Simulation summary

r2SCAN+rVV10 gives Zn₃Mg₃Se₅Te in #156 a theoretical band gap of 1.31 eV.

r2SCAN+D3(BJ) predicts that Pt₂SnS₄Se₂ in #156 (uniaxial strain ε = +3% along [11̄00]) has a mean transverse strain of -1.275 %.

r2SCAN+rVV10 predicts that Pt₃CoMg₄Sb₄ in #215 has a theoretical band gap of 0.00 eV.

Stillinger-Weber (force field) predicts that Cd₅HgS₄Te₂ in #146 has a lowest optical phonon at the zone centre (negative if imaginary) of 68.84 cm⁻¹.

DFT-PBEsol predicts that Ru₂MoW in #47 has a volume of 14.4 Å³/atom.

DFT-PBEsol predicts that Cd₄S₃Te in #156 has a bulk modulus of 54 GPa.

DFT-HSE06 predicts that YMnCoGe2 in F222 (remark: doubtful: the cell isn't fully relaxed) has a net magnetic moment of 1.15 μB/atom.

B3LYP predicts that WCdCa₂O₆ in #146 has a theoretical smallest direct gap of 5.077 eV.

DFT-r2SCAN gives Zn₄SSe₂Te in #65 a volume of 19.3 Å³/atom.

DFT-HSE06 gives Fe₅Ge in #164 an elastic constant C13 of 64.12 GPa, an elastic constant C33 of 318.0 GPa, an elastic constant C44 of 47.00 GPa, a largest spin moment on one atom of 3.059 μB, a Poisson's ratio (Hill average) of 0.307 and a longitudinal speed of sound in a polycrystal of 5.515 km/s.

r2SCAN+D3(BJ) gives GaTlSSe in #160 a lattice constant a of 3.832 Å, a lattice constant c of 48.36 Å, a density of 6.239 g/cm³ and a mean distance to the nearest neighbour of 2.522 Å.

DFT-HSE06 predicts that Pb₂Na₂S₃ in #12 has a theoretical band gap of 1.94 eV.

N12 gives CuNa₄KO₂Se in #123 (uniaxial strain ε = +1.5% along [001]) (remark: without LO-TO splitting) a highest zone-center phonon frequency of 627 cm-1.

DFT-PBEsol gives RhPtRuAl3 in P4mm a density of states within about 0.2 eV of the Fermi level of 0.240 states/eV per atom, a shear modulus (Hill average) of 99.75 GPa, a Young's modulus (Hill average) of 258.9 GPa, an elastic constant C11 of 307.3 GPa, an elastic constant C12 of 188.1 GPa and an elastic constant C13 of 138.0 GPa.

DFT (LDA) predicts that Sn₂AlIn in #123 has a volume of 23.7 Å³/atom.

DFT-PBEsol predicts that CoFe₂ in #139 (at 12 GPa) (remark: without LO-TO splitting) has a highest zone-center phonon frequency of 345 cm-1.